Calculated properties

formula & space group & system & functional & lattice thermal conductivity along the most conductive direction at room temperature from the Boltzmann transport equation with HSE06 [W/(m K)] & mean lattice contribution to the thermal conductivity at room temperature with all elements monoisotopic (Boltzmann equation, HSE06) [W/(m K)] & fraction of the scattering of heat-carrying phonons arising from four-phonon (4ph) processes in an HSE06 Boltzmann transport calculation at room temperature [%] & phonon mean-free-path at a normalised accumulated thermal conductivity of 0.5 at room temperature (Peierls–Boltzmann equation, HSE06) [nm] & a-axis lattice thermal conductivity at room temperature (BTE, HSE06) [W/(m K)] & HSE06-BTE κ$_{l}$ ∥ b at room temperature [W/(m K)] \\
\hline
Na$_{2}$TaNbO$_{4}$ & P$\bar{3}$m1, no. 164 & temperature: 300 & HSE06 & 48.23 & 33.27 & 6.0 & 55.3 & 48.23 & 48.23 \\